{"formula": "interstitial oxygen in amorphous InGaZnO4", "case": "at a site where it rests at charge 0 as a peroxide ion, with O bonded to Ga at 1.95 Å, In at 2.29 Å, and O bonded to Ga at 1.90 Å, Zn at 1.97 Å", "xc": "HISS", "remark": "a learned potential made the glass; not checked against measurements, and a related check on crystals missed; one site in one model", "E_CBM - E(0/2−) [eV]": 1.35, "E(0/2−) - E_VBM [eV]": 2.08}
{"formula": "O vacancy holding two H in amorphous Ga-Zn oxide (Ga:Zn = 1:2)", "case": "mean value over the sites", "xc": "DD-PBE0", "remark": "a learned potential made the glass; not checked against measurements", "E_CBM - E(2+/0) [eV]": 0.56, "energy separation EC − ET for the +2/0 transition, each charge state having made any downhill hop [eV]": 0.60}